At the PBEsol+DMFT level, monoclinic CrTi2NbN4 (P2/m) shows a largest long-lived d-shell local moment in the paramagnetic state of 1.787 μB and a largest instantaneous d-shell magnetic moment of 2.393 μB. According to PBEsol+DMFT, substitutional Au on the Ru site in tetragonal RuIrCo (I4mm) (substitution level 1/9) has a largest long-lived d-shell local moment in the paramagnetic state of 0.609 μB and a largest instantaneous d-shell magnetic moment of 1.617 μB. At the PBEsol+DMFT level, a neutral missing Ca atom in orthorhombic CaMg2MnSe4 (Fmmm) (periodic cell with 32 atoms) shows a largest long-lived d-shell local moment in the paramagnetic state of 4.773 μB and a largest instantaneous d-shell magnetic moment of 4.796 μB. At the PBEsol+DMFT level, tetragonal PdNi4Cu4(001) surface (I4/mmm) (5.3 Å thick film) shows a largest long-lived d-shell local moment in the paramagnetic state of 0.767 μB, a largest instantaneous d-shell magnetic moment of 1.028 μB and an effective mass enhancement of 6.205. According to PBEsol+DMFT, trigonal FeIr2 (P-3m1) has a largest long-lived d-shell local moment in the paramagnetic state of 1.775 μB, a largest instantaneous d-shell magnetic moment of 2.399 μB and an effective mass enhancement of 2.800. At the PBEsol+DMFT level, substitutional Ta on the Ca site in cubic CaLaCo4 (F-43m) (substitution level 1/4) shows a largest long-lived d-shell local moment in the paramagnetic state of 0.440 μB and a largest instantaneous d-shell magnetic moment of 1.492 μB. At the PBEsol+DMFT level, substitutional Ag on the Ni site (site 1 of 4) in hexagonal FeNi7 (P-6m2) (14.3% Ag doping) shows a largest long-lived d-shell local moment in the paramagnetic state of 2.166 μB and a largest instantaneous d-shell magnetic moment of 2.544 μB. At the PBEsol+DMFT level, substitutional Mo on the Zn site in Ti2ZnN MAX phase (substitution level 1/8) shows a largest long-lived d-shell local moment in the paramagnetic state of 0.203 μB and a largest instantaneous d-shell magnetic moment of 1.806 μB. At the PBEsol+DMFT level, rhombohedral Fe6Ga(0001) surface (R-3m) (5.7 Å thick film) shows a largest long-lived d-shell local moment in the paramagnetic state of 2.723 μB and a largest instantaneous d-shell magnetic moment of 2.858 μB. According to PBEsol+DMFT, orthorhombic Pt6Ni5Zn (Immm) has a largest long-lived d-shell local moment in the paramagnetic state of 0.355 μB, a largest instantaneous d-shell magnetic moment of 1.066 μB and an effective mass enhancement of 1.643. At the PBEsol+DMFT level, a neutral Zn vacancy in ZnCr2Te4 (Fd-3m) (28-atom cell) shows a largest long-lived d-shell local moment in the paramagnetic state of 3.391 μB and a largest instantaneous d-shell magnetic moment of 3.599 μB. At the PBEsol+DMFT level, A15 V3Sb shows a largest long-lived d-shell local moment in the paramagnetic state of 0.184 μB and a largest instantaneous d-shell magnetic moment of 1.907 μB. At the PBEsol+DMFT level, substitutional Hf on the Sc site in wolframite-type scandium niobate (substitution level 1/4) shows a largest long-lived d-shell local moment in the paramagnetic state of 0.820 μB and a largest instantaneous d-shell magnetic moment of 1.494 μB. According to PBEsol+DMFT, tetragonal IrNi4(100) surface (I4/m) (8.4 Å thick film) has a largest long-lived d-shell local moment in the paramagnetic state of 0.617 μB, a largest instantaneous d-shell magnetic moment of 1.061 μB and an effective mass enhancement of 1.878. At the PBEsol+DMFT level, tetragonal PtNi4Cu4 (I4/mmm) shows a largest long-lived d-shell local moment in the paramagnetic state of 0.272 μB, a largest instantaneous d-shell magnetic moment of 1.011 μB and an effective mass enhancement of 1.891.